low-density amorphous structure of InGaZnO4 at 5.53 grams per cubic centimetre, Zn atom (bonded to 4 O; 3.09 Å from the defect) at interstitial H (charge -1; as H on metal; nearest metals Ga at 1.6 Å, Zn at 2.0 Å, Ga at 2.6 Å, Zn at 3.1 Å and In at 3.2 Å) by HSE06 on r2SCAN geometries (remark: such values missed their lab check; a learned potential made the glass; usually not the lowest form at this charge) -> ⁶⁷Zn quadrupole coupling constant (C_Q) 19.0 MHz